Computed values

An O atom (of a hydroxyl; neighbours In at 2.17 Å (which has 6 O), In at 2.27 Å (5 O); H at 0.966 Å; 0.97 Å from the defect) at an O vacancy holding two H (charge +2; as one H on metal and a hydroxyl; the missing O was bonded to 2 In and 1 Ga; nearest metals Ga at 1.8 Å, In at 2.2 Å, In at 2.4 Å, Ga at 3.4 Å and Zn at 3.5 Å) in amorphous phase of In-Ga-Zn-O with 3:1:2 cation stoichiometry was studied in HSE06 on r2SCAN geometries (remark: such values missed their lab check; a learned potential made the glass), where its oxygen-17 quadrupolar coupling C_Q equals -6.57 MHz and its ηQ equals 0.53.
the gas-phase dissociative ionization e⁻ + TiMe3 → TiMe2⁺ + CH3 + 2 e⁻ was studied in B2GP-PLYP-D3(BJ)//ωB97X-D3(BJ) (remark: not checked against measurements), where its thermodynamic threshold (T = 0 K) equals 9.40 eV.
Within PBEsol with a finer k-mesh on r2SCAN+rVV10 geometries, a W(110)/m-HfO₂(001) (P21/c)/W(110) capacitor under short-circuit boundary conditions (8 cation planes thick, clamped to the polar phase's lattice, twofold axis a along the polar phase's long axis, bcc W strained to fit the film, abrupt single-domain model) (remark: the same calculation in HSE06 missed its lab check) is found to have a ΦBn averaged over both interfaces of 1.06 eV and an average p-type Schottky barrier height of the two interfaces of 2.96 eV.
Within DFT-HSE06, N on O's site with added H near the interface of amorphous Al2O3 on amorphous InGaZn4O7 (6.4 Å into the amorphous InGaZn4O7 from interface 1) (remark: one site in one model; shallow levels aren't counted; includes a wider rearrangement of the stack; its depth differs with its charge) is found to have an energetically favored charge state with the Fermi level at the top of the valence band of amorphous InGaZn₄O₇ of 4 e and a stable charge state at the CBM of amorphous InGaZn₄O₇ of 0.00 e.
Within LC-ωPBE-D3(BJ)/SMD//B3LYP-D4, the aqueous cleavage of the In-O bond of In(OH)2(H2O)-OGa(OH)2(H2O) (a cluster model of an oxide of In, Ga, Zn or Sn, such as IGZO or ITO) by HCl (3 further explicit waters, etchant at 1 mol/L, its parts already together, a path on which the metal first binds the new group) (remark: this method missed its lab check; the change with temperature is unreliable; the metal has fewer neighbors than in many solids, so may react far more easily than its film; the metal may hold too few waters; ωB97M-V's barriers on metals are below measured ones; forms with a further bridge, which can be much lower, were left out) is found to have a common logarithm of the transition-state theory (TST) rate per bond per second with 1 molar pre-associated etchant at 80 °C of 6.8.
gaseous Au(OH)⁺ (doublet, cation of: hydroxogold) was studied in ωB97X-D3(BJ), where its harmonic frequency ω_1 (of 3 modes, lowest first) equals 342 1/cm, its harmonic frequency ω_2 (of 3 modes, lowest first) equals 725 1/cm and its harmonic frequency ω_3 (of 3 modes, lowest first) equals 3639 1/cm.
the sixth intermediate in the aqueous cleavage of the Ge-O bond of GeCl3-OGeH3 (a cluster model of GeO2) by H2O2 (keeping its O-O bond) (3 further explicit waters, etchant at 1 mol/L, associative path; at this point: adduct) was studied in ωB97M-V/SMD//B3LYP-D4, where its Wiberg bond index of the Ge–O bond to the leaving group equals 0.41, its IAO charge on the central Ge atom equals 1.26 e and its IAO charge on the leaving O equals -0.77 e.
Off-center H_Al in NbAl₃ [I4/mmm] (the 4d Al site, D022 structure) was studied in RPBE + defect scattering theory (remark: not checked against measurements; only the initial slope, as a whole at.% may add far less; may not be converged with the cell's size), where its direction-averaged residual resistivity per atomic percent in the dilute limit equals 74.7 μΩ cm per at.%.
Within transition-state theory with Eckart tunneling on r2SCAN-D4//ωB97X-D3(BJ), the silyl-transfer reaction TaF₅ + SiH₂Cl₂ → Ta(SiHCl₂)F₄ + HF in the gas phase (remark: not checked against measurements) is found to have a log₁₀[k∞(100 °C)/(cm³ molec⁻¹ s⁻¹)] of -37.4, a log₁₀[k∞(200 °C)/(cm³ molec⁻¹ s⁻¹)] of -32.5, a log₁₀[k∞(300 °C)/(cm³ molec⁻¹ s⁻¹)] of -29.3 and a log₁₀[k∞(400 °C)/(cm³ molec⁻¹ s⁻¹)] of -27.0.
Within DFT-r2SCAN, the N-for-O substitution in amorphous Ga-Zn oxide with 1 Ga to every 5 Zn (at an O site originally bonded to Ga at 1.82 Å, Zn at 1.96 Å, Zn at 2.02 Å, Zn at 2.38 Å, Fermi level at the conduction band minimum, against ½N2 and ½O2) (remark: a learned potential made the glass; not checked against measurements, and a related check on crystals missed; a single hole may be bound too weakly; one site in one model) is found to have a formation energy of the defect in the 0 charge state of 4.32 eV.
Cu_2 on bare Ge(100)-p(2×2) featuring buckled surface dimers, no passivation (unreacted with the surface) was studied in r2SCAN+rVV10 (remark: this method missed its lab check; an atom lies within the surface), where its energy of the heaped or upright form less the flat-lying form equals 0.48 eV.
Within DFT-HSE06, monoclinic (P21/c) ZrO2 with Ba on 9.38% of the cation sites and compensating vacancies on 4.69% of the O sites (stress-free, one quasi-random Zr29Ba3O61 cell) (remark: not checked against measurements) is found to have a calculated energy band gap (counting any defect levels) of 5.15 eV.